Calculated properties

We ran B3LYP-D4/C-PCM with no outer waters on aqueous-phase [Zr(C2H4NO2)(OH)4]− (distorted octahedral, singlet, ligand bound by 1 amine N and 1 carboxyl O; ligand, in any protonation state: glycinate) and found that its Zr–O(carboxyl) bond length is 2.243 Å, its Zr–N_amine bond distance is 2.442 Å, its length of the shortest Zr–OH bond is 2.037 Å and its longest Zr–O(hydroxide) bond length is 2.059 Å.